Q: What does DFT (r2SCAN) give for tetragonal Y$_{2}$MgRu$_{5}$Si$_{2}$ in P4/mbm, no. 127?
A: The reflection dip wavelength λ$_{dip}$ is 670 nm and the R at the reflectance dip is 42 %.